First-principles data

r²SCAN gives Mg substituting for Ga in SC16 GaAs (space group Pa-3) (1 in 16) a lattice constant a of 6.973 Å, a mean distance from the doped site to its 4 nearest neighbours of 2.593 Å and a change in volume per atom of 0.505 %.

r²SCAN gives Nb$_{14}$B$_{13}$S (space group #5) a lattice constant a of 11.82 Å, a lattice constant b of 8.765 Å and a lattice constant c of 7.359 Å.

GGA-PBEsol predicts that the neptunium silicide NpSi$_2$ (space group #15) has a lattice constant a of 5.486 Å, a lattice constant b of 5.480 Å and a lattice constant c of 7.523 Å.

r²SCAN gives the point defect $\mathrm{Nb_{Si}}$ in cubic BaSi$_2$ (site fraction 1/16) a lattice constant a of 6.789 Å, a mean distance from the doped site to its 3 nearest neighbours of 2.555 Å and a change in volume per atom of 2.349 %.

r²SCAN predicts that Zn substituting for Mg in MgRh3B (space group C2) (1 in 6) has a lattice constant a of 5.596 Å, a lattice constant b of 8.151 Å, a lattice constant c of 2.880 Å, a mean distance from the doped site to its nearest neighbour of 2.365 Å and a change in volume per atom of -0.599 %.

r²SCAN gives the point defect $\mathrm{As_{Ge}}$ (10-fold site) in HfTi$_3$Ge$_2$Si$_6$ (space group #5) (site fraction 1/6) a lattice constant a of 4.912 Å, a lattice constant b of 8.434 Å, a lattice constant c of 8.660 Å, a mean distance from the doped site to its 10 nearest neighbours of 2.742 Å and a change in volume per atom of -0.085 %.

r²SCAN gives Zn$_2$SnGeO$_6$ (space group #146) a lattice constant a of 5.153 Å and a lattice constant c of 13.58 Å.

r²SCAN predicts that Hf3Zr3Co4Si6 (space group Amm2) has a lattice constant a of 12.80 Å, a lattice constant b of 3.815 Å and a lattice constant c of 9.958 Å.